aqueous cleavage of the Si-Si bond of SiH(OH)-SiH2 in the ring SiH(OH)(SiH2)5 (a cluster model of amorphous silicon) by HF, 3 further explicit waters, etchant at 1 mol/L, associative path
functional: ωB97M-V/SMD//B3LYP-D4
remark: this method missed its lab check
Gibbs energy of the product complex relative to the separated reactants (25 °C): -88.7 kJ/mol

first intermediate in the aqueous cleavage of the Ge-N bond of GeF3-NH2 (a cluster model of the oxidised surface of a nitride of Ge) by OH⁻, 3 further explicit waters, etchant at 1 mol/L, associative path; at this point: adduct
functional: ωB97M-V/SMD//B3LYP-D4
Ge-N Wiberg bond order (bond to the leaving group): 0.81
intrinsic atomic orbital charge on the central Ge: 1.80 e
intrinsic atomic orbital charge on the leaving N: -0.95 e
Ge-O Wiberg bond order (new bond): 0.72

4H-SiC, defect pair of F in an interstitial position and a Sc-on-Si substitution (F_i–Sc_Si), 4H polytype, charge -1, spin 1/2, on the quasi-cubic site of Si, about C1 symmetry, nucleus: Si with 4 C at 1.81 to 1.88 Å, 1.81 Å from the atom with the most spin
functional: PBEsol on HSE06 geometries
remark: this charge is never the stable one; the isotropic part lacks core polarization
isotropic ²⁹Si hyperfine coupling a: 17.7 MHz
axial ²⁹Si hyperfine coupling b (A∥ = a + 2b): -1.61 MHz

OH-terminated α-cristobalite SiO2(101) bearing 4.9 single Si–OH groups per square nanometer, C atom (in C12H15HfO; bonded to H, 2 C and Hf; one of 8 alike) of the adsorbed product of the step O-Hf(MeCp)2(OMe)* + H2O + H2O → O-Hf(MeCp)2(OH)* + MeOH + H2O (earlier: Hf(MeCp)2Me(OMe) binds at O-H and loses Me as CH4), coverage 0.61 per nm²
functional: r2SCAN ΔSCF on r2SCAN+rVV10 geometries
remark: not checked against measurements; the product may have lower forms
core-level C 1s binding-energy shift (relative to C bonded to H, 2 C and Hf in gaseous Hf(MeCp)2Me(OMe), a mean over 4 such atoms): 0.47 eV
initial-state part of the C 1s shift (relative to C bonded to H, 2 C and Hf in gaseous Hf(MeCp)2Me(OMe), a mean over 4 such atoms): 0.98 eV
final-state (screening) part of the C 1s shift (relative to C bonded to H, 2 C and Hf in gaseous Hf(MeCp)2Me(OMe), a mean over 4 such atoms): -0.51 eV

HCl-induced splitting of Cd(OH)(H2O)2-TeH (CdTe model cluster) at its Cd–Te bond under aqueous conditions, 3 further explicit waters, etchant at 1 mol/L, its parts already together, a path on which the metal first binds the new group
functional: r2SCAN-D4/SMD//B3LYP-D4
remark: this method missed its lab check; the metal has fewer neighbors than in many solids, so may react far more easily than its film; the metal may hold too few waters; ωB97M-V's barriers on metals are below measured ones
Gibbs energy barrier at 25 °C (largest rise from the reactants or any minimum reached first): 59.8 kJ/mol
log10 of the Eyring rate per bond in s⁻¹ (25 °C, 1 mol/L of preassociated etchant): 2.3

MgO (Fm-3m), Ge on Mg's site, net spin 1 μB at charge +1 and 0 μB at charge 0
functional: HSE06 + one-dimensional multiphonon theory
remark: one charge is never the lowest (negative U); from an extrapolated curve; other routes probably dominate; such values missed their lab check badly, and real capture can be far faster
direct multiphonon capture cross-section at 300 K (electron capture at charge +1): 8.3e-15 cm²
direct multiphonon capture cross-section at 150 K (electron capture at charge +1): 1.1e-14 cm²
direct multiphonon capture cross-section at 450 K (electron capture at charge +1): 1e-14 cm²
direct multiphonon capture coefficient at 300 K (electron capture at charge +1): 1.6e-07 cm³/s
activation energy of the capture cross-section near 300 K (electron capture at charge +1): 0.00 eV

WH3Cl3 + H2 → WH4Cl2 + HCl (gas-phase protonolysis)
functional: transition-state theory with Eckart tunneling on PBE0-D3(BJ)//ωB97X-D3(BJ)
remark: the same calculation in ωB97M-V missed its lab check on rates; a lower saddle may exist
log10 of the rate constant in cm³ molecule⁻¹ s⁻¹ (100 °C, high-pressure limit): -28.4
log10 of the rate constant in cm³ molecule⁻¹ s⁻¹ (200 °C, high-pressure limit): -24.8
log10 of the rate constant in cm³ molecule⁻¹ s⁻¹ (300 °C, high-pressure limit): -22.5
log10 of the rate constant in cm³ molecule⁻¹ s⁻¹ (400 °C, high-pressure limit): -20.8

N_O near the a-Al2O3/a-In3GaZn2O8 interface, 0.1 Å into the amorphous In3GaZn2O8 from interface 1, at a site bonded to 1 Al + 1 Ga + 1 In
functional: HSE06
remark: one site in one model; its depth differs with its charge; this method missed its lab check
isotropic N-14 hyperfine coupling of the atom with the most spin (charge state +2): 31.7 MHz

CH3/Mo(110) with 2.3 EtCp nm⁻² preadsorbed, 1.75 nm² cell
functional: r2SCAN+rVV10//rev-vdW-DF2
remark: the same calculation in rev-vdW-DF2 missed its lab check on clean surfaces
adsorption energy (negative if bound): -2.53 eV

α-AlF3 (01-12) surface with one additional AlF3 unit on it, ligand transfer F* + BCl3 → Cl* + BFCl2, which hands Cl to the added Al atom (originally bonded to 5 F; already with 1 Cl in place of as many F), 1.92 nm² cell
functional: transition-state theory on HSE06-D3(BJ)//r2SCAN+rVV10
remark: r2SCAN+rVV10 missed its lab check on barriers; a higher saddle may lie on the way; the barrier may be largely the molecule's release from another site; the saddle may be that of another motion
log10 of the rate of crossing the barrier in s⁻¹ (from the gas at 1 Torr, per free site, 150 °C): -4.4
log10 of the rate of crossing the barrier in s⁻¹ (from the gas at 1 Torr, per free site, 250 °C): -3.3
log10 of the rate of crossing the barrier in s⁻¹ (from the gas at 1 Torr, per free site, 350 °C): -2.5
log10 of the rate constant of crossing the barrier in s⁻¹ (from the adsorbed state, 150 °C): -3.6
log10 of the rate constant of crossing the barrier in s⁻¹ (from the adsorbed state, 250 °C): -0.2
log10 of the rate constant of crossing the barrier in s⁻¹ (from the adsorbed state, 350 °C): 2.0

vacant O site with 2 N occupying 2 adjacent O sites, near the amorphous SiO2/amorphous InGaZnO4 interface, 0.8 Å into the amorphous InGaZnO4 from interface 1
functional: HSE06
remark: one site in one model; involves a charge at which two N have bonded as N2 or its anion; this method missed its lab check
isotropic Si-29 hyperfine coupling of the atom with the most spin (charge state +5): -1101.2 MHz

oxidation of the Ge–Si bond in SiGe (modeled by the cluster GeH(SiH3)(OH)-SiH3) by H2O2 combined with HCl in aqueous solution, 3 further explicit waters, etchant at 1 mol/L, its parts already together, multistep oxidation
functional: ωB97M-V/C-PCM//B3LYP-D4
remark: this method missed its lab check; ωB97M-V's barriers for Ge and SiGe are far above those from measured etch rates
Gibbs energy barrier at 25 °C (largest rise from the reactants or any minimum reached first): 87.2 kJ/mol
log10 of the Eyring rate per bond in s⁻¹ (25 °C, 1 mol/L of preassociated etchant): -2.5

diamond cubic Si (Fd-3m, cubic), defect pair of Ge on a lattice site and Au on a lattice site (Ge_Si–Au_Si), charge +1, spin 1, about Cs symmetry, nucleus: Ge with 3 Si at 2.39 to 2.40 Å and 1 Au at 2.57 Å, part of the defect, 2.57 Å from the atom with the most spin
functional: PBEsol on HSE06 geometries
remark: the ground state is unsure
net spin on the atom (in its Voronoi cell): 0.040 electrons

the reaction CH3C(C)CH3* → CH3C(C)CH2* + H* on Al-terminated D023-ZrAl3(110)
functional: optB88-vdW//rev-vdW-DF2
remark: the same calculation in rev-vdW-DF2 missed its lab check
activation barrier from the adsorbed reactant: 1.29 eV

amorphous oxide of In and Ga in the atomic ratio 3:1, O atom (bonded to 3 In and 1 Ga at 1.93 to 2.17 Å), defect-free, quenched sample 5
functional: r2SCAN
remark: such values missed their lab check; a learned potential made the glass
quadrupole coupling C_Q of ¹⁷O: -1.61 MHz
field-gradient asymmetry η: 0.77

partially Cl-substituted Ge(100)-(2×1) with one OH and one H per dimer and all OH on the same side of the row, 0.8 OH nm⁻² exchanged for Cl, reaction OH(surface) + HCl(g) → Cl(surface) + H2O(g), 1.28 nm² cell
functional: HSE06//r2SCAN+rVV10
remark: r2SCAN+rVV10 missed its lab check on metals
mean reaction energy (from zero up to this coverage): -0.61 eV